DFT results

Formula  Space group  System  Functional  Remark  Result
BN  -  recoiling N atom, h-BN structure, bonded to 3 B, 192-atom cell, 0 K, r2SCAN+rVV10 lattice parameters, PKA direction [0 -1 1 0.32] in four-index notation, 63° off-bond, 1.2 Å impact parameter on the B atom 2.6 Å ahead, individual trajectory, recoil energy 24.8 eV  r²SCAN molecular dynamics  -  excess potential energy over the defect-free crystal at t = 2.43 fs 3.17 eV; excess potential energy over the defect-free crystal at t = 3.67 fs 5.58 eV; excess potential energy over the defect-free crystal at t = 5.63 fs 9.01 eV; excess potential energy over the defect-free crystal at t = 7.78 fs 12.06 eV; excess potential energy over the defect-free crystal at t = 12.04 fs 14.73 eV; excess potential energy over the defect-free crystal at t = 17.4 fs 15.62 eV
GaN  P63mc, #186  recoiling N atom, wurtzite, coordinated by 4 Ga, 192-atom supercell at 0 K, recoil direction about 3° from [10-10] and 59° from the direction to a bonded neighbor, impact parameter 0.5 Å with the Ga atom 3.7 Å ahead, single trajectory at a recoil energy of 20.6 eV  PBEsol on r²SCAN geometries  not checked against measurements  maximum potential energy along the trajectory relative to the perfect crystal 15.47 eV
WSe2  -  recoiling Se atom, 2H polytype, bonded to 3 W, 150-atom cell at 0 K, at r2SCAN+rVV10's lattice, kicked about 3° off [0001], 47° from pointing at a bonded neighbour, on a line that passes 0.2 Å from the Se atom 3.3 Å ahead, one trajectory after a recoil of 42.8 eV  r²SCAN molecular dynamics  -  excess potential energy over the defect-free crystal at t = 62.37 fs 21.53 eV; excess potential energy over the defect-free crystal at t = 92.64 fs 23.82 eV; excess potential energy over the defect-free crystal at t = 138.68 fs 29.71 eV; excess potential energy over the defect-free crystal at t = 209.48 fs 28.07 eV; excess potential energy over the defect-free crystal at t = 311.07 fs 25.59 eV; excess potential energy over the defect-free crystal at t = 462.72 fs 23.30 eV
GaSb  F-43m, #216  recoiling Sb atom, PKA bonded to 4 Ga, 144-atom supercell, T = 0 K, recoil about 3° off [111] and 68° from the direction to a bonded neighbor, impact parameter 2.3 Å with the Ga atom 4.5 Å ahead, single trajectory at a PKA energy of 11.9 eV  r²SCAN molecular dynamics  -  excess potential energy over the defect-free crystal at t = 7.8 fs 0.41 eV; excess potential energy over the defect-free crystal at t = 10.44 fs 0.66 eV; excess potential energy over the defect-free crystal at t = 15.8 fs 1.21 eV; excess potential energy over the defect-free crystal at t = 24.12 fs 1.95 eV; excess potential energy over the defect-free crystal at t = 35.7 fs 2.80 eV; excess potential energy over the defect-free crystal at t = 51.2 fs 4.53 eV
SiC  P63mc, #186  recoiling Si atom, 4H stacking, 192-atom box at 0 K, single recoil event with 42.8 eV transferred to an atom bound to 4 carbon atoms on one of the crystallographically distinct sites, knock-on direction tilted about 3° from [000-1] and 68° from aiming at a bonded neighbour, with the C atom 3.1 Å ahead lying 0.2 Å off the recoil line  PBEsol on r²SCAN geometries  not checked against measurements  maximum potential energy along the trajectory relative to the perfect crystal 28.94 eV
Sb2Te3  -  recoiling Te atom, tetradymite structure, primary knock-on atom coordinated by 3 Sb, 140-atom simulation cell at 0 K with the r2SCAN+rVV10 lattice, Miller-Bravais recoil direction [0.93 -1 0.07 0.06], 19° from the nearest bond direction, straight-line path passing 1.0 Å from the Sb atom 2.8 Å ahead, single 18.8 eV recoil event  r²SCAN molecular dynamics  -  excess potential energy over the defect-free crystal at t = 78.15 fs 7.30 eV; excess potential energy over the defect-free crystal at t = 116.8 fs 9.21 eV; excess potential energy over the defect-free crystal at t = 176.03 fs 9.68 eV; excess potential energy over the defect-free crystal at t = 263.9 fs 11.27 eV; excess potential energy over the defect-free crystal at t = 391.4 fs 9.90 eV; excess potential energy over the defect-free crystal at t = 586.4 fs 8.21 eV